DFT results

Y2SnF8 [C2/m] by r²SCAN => average Bader volume per Y atom 11.6 Å3, average Bader volume per Sn atom 18.6 Å3, average Bader volume per F atom 12.7 Å3
BaPb2Sn3Te6 [C2/m] by r²SCAN+rVV10 => average Bader volume per Ba atom 28.1 Å3, average Bader volume per Pb atom 28.6 Å3, average Bader volume per Sn atom 26.4 Å3, average Bader volume per Te atom 41.7 Å3
SrPtCl6 [C2/c] by r²SCAN+rVV10 => average Bader volume per Sr atom 18.5 Å3, average Bader volume per Pt atom 14.2 Å3, average Bader volume per Cl atom 27.7 Å3
L10 PtZn by r²SCAN => average Bader volume per Pt atom 18.4 Å3, average Bader volume per Zn atom 9.9 Å3
Sc2RhGa5 [I4/mmm] by r²SCAN => average Bader volume per Sc atom 10.6 Å3, average Bader volume per Rh atom 20.8 Å3, average Bader volume per Ga atom 17.6 Å3
VSiO(PO4)2 [P4/ncc] by r²SCAN+U => average Bader volume per V atom 7.5 Å3, average Bader volume per Si atom 2.7 Å3, average Bader volume per P atom 2.7 Å3, average Bader volume per O atom 15.5 Å3
Rh4IrZn5 [P4/mmm] by r²SCAN => average Bader volume per Rh atom 16.1 Å3, average Bader volume per Ir atom 17.8 Å3, average Bader volume per Zn atom 10.2 Å3
K3AgAu2Cl9 [P-3m1] by r²SCAN+rVV10 => average Bader volume per K atom 23.2 Å3, average Bader volume per Ag atom 15.9 Å3, average Bader volume per Au atom 17.4 Å3, average Bader volume per Cl atom 29.2 Å3
C4H12F2Ga2N2O8P2 [P-1] by r²SCAN+rVV10 => average Bader volume per F atom 15.5 Å3
Y4AlSe3 [Pm-3m] by r²SCAN => average Bader volume per Y atom 17.0 Å3, average Bader volume per Al atom 34.2 Å3, average Bader volume per Se atom 32.1 Å3
NbW14Mo [Cmmm] by r²SCAN => average Bader volume per Nb atom 13.3 Å3, average Bader volume per W atom 16.3 Å3, average Bader volume per Mo atom 15.1 Å3
ordered Sr0.5Ca1.5Pt [Pmc21] by r²SCAN => average Bader volume per Sr atom 21.7 Å3, average Bader volume per Ca atom 15.9 Å3, average Bader volume per Pt atom 46.7 Å3
LiTl3Cl6 [P21/c] by r²SCAN+rVV10 => average Bader volume per Li atom 3.7 Å3, average Bader volume per Tl atom 26.0 Å3, average Bader volume per Cl atom 29.1 Å3
La2TcPt3Si4 [P-4m2] by r²SCAN => average Bader volume per La atom 20.0 Å3, average Bader volume per Tc atom 18.9 Å3, average Bader volume per Pt atom 23.7 Å3, average Bader volume per Si atom 12.9 Å3
Cs3As2 [C2/c] by r²SCAN+rVV10 => average Bader volume per Cs atom 39.2 Å3, average Bader volume per As atom 41.5 Å3
NbNi5 [F-43m] by r²SCAN => average Bader volume per Nb atom 12.9 Å3, average Bader volume per Ni atom 11.4 Å3
K2ZnAt4O12·2H2O [C2] by r²SCAN => average Bader volume per K atom 18.3 Å3, average Bader volume per Zn atom 9.0 Å3, average Bader volume per At atom 16.8 Å3, average Bader volume per O atom 15.3 Å3, average Bader volume per H atom 1.3 Å3
La3RhAl3Ge2 [P-62m] by r²SCAN => average Bader volume per La atom 22.5 Å3, average Bader volume per Rh atom 29.9 Å3, average Bader volume per Al atom 15.8 Å3, average Bader volume per Ge atom 29.2 Å3
Sr2Ir2Ga [C2/c] by r²SCAN => average Bader volume per Sr atom 19.0 Å3, average Bader volume per Ir atom 29.1 Å3, average Bader volume per Ga atom 19.1 Å3
Ba2ZrIrO6 [Fm-3m] by r²SCAN => average Bader volume per Ba atom 21.3 Å3, average Bader volume per Zr atom 9.9 Å3, average Bader volume per Ir atom 11.8 Å3, average Bader volume per O atom 12.3 Å3
Mg2RhO2(BO3) [Pbam] by r²SCAN => average Bader volume per Mg atom 4.5 Å3, average Bader volume per Rh atom 11.9 Å3, average Bader volume per B atom 1.6 Å3, average Bader volume per O atom 12.8 Å3
Ta3Ru2Rh [P4/mmm] by r²SCAN => average Bader volume per Ta atom 13.7 Å3, average Bader volume per Ru atom 17.6 Å3, average Bader volume per Rh atom 18.4 Å3
C8H7BrN2 [P21/c] by r²SCAN+rVV10 => average Bader volume per C atom 9.9 Å3, average Bader volume per H atom 6.7 Å3, average Bader volume per N atom 13.5 Å3, average Bader volume per Br atom 35.7 Å3
NaAu(SO4)2 [P21/c] by r²SCAN => average Bader volume per Na atom 9.1 Å3, average Bader volume per Au atom 18.1 Å3, average Bader volume per S atom 3.6 Å3, average Bader volume per O atom 15.9 Å3
RbCuPuTe2Se [P21/m] by r²SCAN+rVV10 => average Bader volume per Rb atom 28.7 Å3, average Bader volume per Cu atom 15.5 Å3, average Bader volume per Pu atom 21.2 Å3, average Bader volume per Te atom 42.9 Å3, average Bader volume per Se atom 36.9 Å3
YAgGa2Al [I-4m2] by r²SCAN => average Bader volume per Y atom 16.9 Å3, average Bader volume per Ag atom 21.7 Å3, average Bader volume per Ga atom 22.5 Å3, average Bader volume per Al atom 11.2 Å3
CsLiHg2Cl6 [R-3] by r²SCAN+rVV10 => average Bader volume per Cs atom 38.1 Å3, average Bader volume per Li atom 3.7 Å3, average Bader volume per Hg atom 19.4 Å3, average Bader volume per Cl atom 30.7 Å3
Y2Zn6Sn3 [P-62m] by r²SCAN => average Bader volume per Y atom 17.8 Å3, average Bader volume per Zn atom 17.1 Å3, average Bader volume per Sn atom 28.9 Å3
C16H11N5S2 [P-1] by r²SCAN+rVV10 => average Bader volume per C atom 10.3 Å3, average Bader volume per H atom 6.0 Å3, average Bader volume per N atom 14.5 Å3, average Bader volume per S atom 25.3 Å3
SmPS4 [I41/acd] by r²SCAN => average Bader volume per Sm atom 18.0 Å3, average Bader volume per P atom 9.9 Å3, average Bader volume per S atom 28.5 Å3
Sr2PdIn2 [C2/m] by r²SCAN => average Bader volume per Sr atom 22.1 Å3, average Bader volume per Pd atom 30.1 Å3, average Bader volume per In atom 37.3 Å3
Ni2Pt5Si [Pbam] by r²SCAN => average Bader volume per Ni atom 9.7 Å3, average Bader volume per Pt atom 16.7 Å3, average Bader volume per Si atom 8.1 Å3